First-principles data

[DFT-r2SCAN] Zr4SnTa2O14 [C2/c]: bulk modulus = 155 GPa
[DFT-HSE06] Si3C5 [P-43m]: calculated least direct gap = 2.35 eV
[DFT-r2SCAN] AcPdIn [Pnma]: bulk modulus = 72 GPa
[DFT-r2SCAN] CaSc8In22TcS48 [R3, rhombohedral] (remark: the magnetic order is undecided): largest atomic moment = 1.98 μB, magnetisation = 0.02 T, lead of parallel spins over the best other order = 0.0 meV per magnetic atom